Calculated properties

Pd3ScMg2 (space group P4/mmm, #123) by r2SCAN => ΔHf -0.81 eV atom⁻¹
ZnHg5STe5 (space group P3m1, #156) by PET-OMAD-S (machine-learned potential) => ΔHf -0.16 eV atom⁻¹
SnH3Br (space group Pmn2_1, #31) by rev-vdW-DF2 => ΔHf -0.05 eV atom⁻¹
PtNbSTe3 (space group P3m1, #156) by PET-OMat-S (machine-learned potential) (remark: doubtful: it includes the strain energy of another functional's geometry) => ΔHf -0.47 eV atom⁻¹